Calculated properties

Crystal	Symmetry	Method	Mean electron effective mass [electron masses]
Rb4AgCl6	P4/mnc	r²SCAN+rVV10	3.20
Np(IO3)4	P42/n	r²SCAN+rVV10	33.00